When a foreign Cu atom on the (111) crystal face of cobalt metal (No. 225) (unreconstructed, with the B step (close-packed, with a triangular microfacet), on the vicinal (332) surface with terraces 11.3 Å wide, one Cu per 7.3 Å of step, with Cu in place of a step-edge Co atom) is calculated with DFT (PBEsol), the height above the unrelaxed step edge is 0.02 Å, the offset from the unrelaxed step edge towards the lower terrace is 0.00 Å and the shortest Cu-Co distance is 2.45 Å.